Calculated properties

- orthorhombic PbGe<sub>3</sub>O<sub>8</sub> (Immm), neutral germanium vacancy (site 1 of 2), cell size N<sub>atoms</sub> = 24: GGA-PBEsol mean radial displacement of the defect's first coordination shell (positive outward) 0.128 Å, maximum change in position of a host atom 0.129 Å
- trigonal InGaAs<sub>2</sub> (P3m1), neutral arsenic vacancy (site 3 of 6), cell size N<sub>atoms</sub> = 48: r²SCAN mean radial displacement of the defect's first coordination shell (positive outward) -0.166 Å, maximum change in position of a host atom 0.882 Å
- trigonal WMoSeTe<sub>3</sub> (P3m1), neutral tellurium vacancy (site 1 of 3), cell size N<sub>atoms</sub> = 24: rev-vdW-DF2 mean radial displacement of the defect's first coordination shell (positive outward) -0.189 Å, maximum change in position of a host atom 0.236 Å
- monoclinic InGa<sub>2</sub>AlO<sub>6</sub> (Cm), neutral oxygen vacancy (next to 1 Al, 2 Ga and 1 In), cell size N<sub>atoms</sub> = 30: GGA-PBEsol mean radial displacement of the defect's first coordination shell (positive outward) -0.050 Å, maximum change in position of a host atom 0.525 Å
- trigonal SnPt<sub>2</sub>Se<sub>6</sub> (P-3m1), neutral tin vacancy, cell size N<sub>atoms</sub> = 36: PBE+D3(BJ) mean radial displacement of the defect's first coordination shell (positive outward) -0.087 Å, maximum change in position of a host atom 0.272 Å
- trigonal Ga<sub>2</sub>AlSb<sub>3</sub> (P3m1), neutral gallium vacancy (site 1 of 2), cell size N<sub>atoms</sub> = 24: GGA-PBE mean radial displacement of the defect's first coordination shell (positive outward) -0.260 Å, maximum change in position of a host atom 0.299 Å
- SiGe (P3m1), neutral Ge-on-Si antisite (site 1 of 4), 32-atom cell: GGA-PBEsol mean radial displacement of the defect's first coordination shell (positive outward) 0.034 Å, maximum change in position of a host atom 0.043 Å
- MgGaAlSe4 (I-4), neutral Se-on-Mg antisite, 35-atom cell: GGA-PBEsol mean radial displacement of the defect's first coordination shell (positive outward) 0.117 Å, maximum change in position of a host atom 0.278 Å
- A15 Nb<sub>3</sub>Os (Pm-3n), neutral niobium vacancy, cell size N<sub>atoms</sub> = 32: GGA-PBE mean radial displacement of the defect's first coordination shell (positive outward) -0.032 Å, maximum change in position of a host atom 0.265 Å
- cubic titanium orthosilicate (TiSiO<sub>4</sub>) (F-43m), neutral silicon vacancy, cell size N<sub>atoms</sub> = 24: GGA-PBE mean radial displacement of the defect's first coordination shell (positive outward) -0.028 Å, maximum change in position of a host atom 0.028 Å
- Hf2ZrTiO8 (Cmmm), neutral O vacancy (next to 2 Hf and 1 Zr), 24-atom cell: r²SCAN mean radial displacement of the defect's first coordination shell (positive outward) -0.008 Å, maximum change in position of a host atom 0.036 Å
- trigonal WMoTe<sub>4</sub> (P-3m1), neutral tellurium vacancy (site 3 of 4), cell size N<sub>atoms</sub> = 36: rev-vdW-DF2 mean radial displacement of the defect's first coordination shell (positive outward) -0.236 Å, maximum change in position of a host atom 0.271 Å
- monoclinic Sb<sub>4</sub>SSe<sub>3</sub>I<sub>4</sub> (Pm), neutral selenium-on-iodine antisite defect (site 3 of 4), cell size N<sub>atoms</sub> = 24: PBE+D3(BJ) mean radial displacement of the defect's first coordination shell (positive outward) -0.237 Å, maximum change in position of a host atom 0.240 Å
- sulvanite-type copper tantalum selenide (P-43m), neutral selenium vacancy, cell size N<sub>atoms</sub> = 32: GGA-PBE mean radial displacement of the defect's first coordination shell (positive outward) -0.190 Å, maximum change in position of a host atom 0.303 Å
- trigonal Cd<sub>5</sub>ZnO<sub>6</sub> (P-3m1), neutral oxygen vacancy (site 3 of 3), cell size N<sub>atoms</sub> = 36: r²SCAN mean radial displacement of the defect's first coordination shell (positive outward) 0.017 Å, maximum change in position of a host atom 0.147 Å
- trigonal Si<sub>2</sub>CGe (P3m1), neutral silicon-on-carbon antisite defect, +2% biaxial strain in the (0001) plane of the ordered structure, 36-atom supercell: GGA-PBEsol mean radial displacement of the defect's first coordination shell (positive outward) 0.283 Å, maximum change in position of a host atom 0.329 Å
- GeSi2O6 (C2), neutral Si-on-Ge antisite, 36-atom cell: GGA-PBE mean radial displacement of the defect's first coordination shell (positive outward) -0.122 Å, maximum change in position of a host atom 0.153 Å
- PbGe3Te4 (Cm), neutral Pb-on-Te antisite (site 2 of 3), 24-atom cell: GGA-PBEsol mean radial displacement of the defect's first coordination shell (positive outward) -0.046 Å, maximum change in position of a host atom 0.132 Å
- tetragonal K<sub>2</sub>TaNbO<sub>6</sub> (P4/mmm), neutral oxygen vacancy (next to 2 Ta), cell size N<sub>atoms</sub> = 30: GGA-PBEsol mean radial displacement of the defect's first coordination shell (positive outward) 0.135 Å, maximum change in position of a host atom 0.140 Å
- orthorhombic CoNiGeSi (Pmn2<sub>1</sub>), neutral silicon-on-germanium antisite defect, cell size N<sub>atoms</sub> = 32: GGA-PBEsol mean radial displacement of the defect's first coordination shell (positive outward) -0.050 Å, maximum change in position of a host atom 0.100 Å
- trigonal Cd<sub>3</sub>HgS<sub>4</sub> (P3m1), neutral cadmium vacancy (site 2 of 3), cell size N<sub>atoms</sub> = 32: GGA-PBEsol mean radial displacement of the defect's first coordination shell (positive outward) -0.105 Å, maximum change in position of a host atom 0.169 Å
- cubic barium fluoride (Fm-3m), neutral fluorine vacancy, cell size N<sub>atoms</sub> = 24: GGA-PBEsol mean radial displacement of the defect's first coordination shell (positive outward) 0.022 Å, maximum change in position of a host atom 0.022 Å
- trigonal Mo<sub>2</sub>STe<sub>3</sub> (P3m1), neutral sulfur-on-molybdenum antisite defect (next to 6 Te), cell size N<sub>atoms</sub> = 24: rev-vdW-DF2 mean radial displacement of the defect's first coordination shell (positive outward) 0.177 Å, maximum change in position of a host atom 0.594 Å